{"formula": "HfSnPt2S8", "sg": "P2/m", "case": "+2% biaxial strain in the (001) plane, other dimensions held", "xc": "r2SCAN+rVV10", "density of states within about 0.4 eV of the Fermi level [states/eV per atom]": 0.201, "energy relative to the unstrained cell [meV/atom]": 10.61, "mean in-plane stress, positive in tension [GPa]": 3.880}
{"formula": "Hg5S3Se2", "sg": "Cm", "case": "+1.6% uniaxial strain along [010]", "xc": "r²SCAN", "volume [Å³/atom]": 27.6}
{"formula": "LuBr3", "sg": "P63/m", "xc": "GGA-PBEsol", "mean electron effective mass [m_e]": 0.96}
{"formula": "Y3ScO6", "sg": "R-3, No. 148", "xc": "DD-RSH-CAM", "calculated band gap [eV]": 7.47}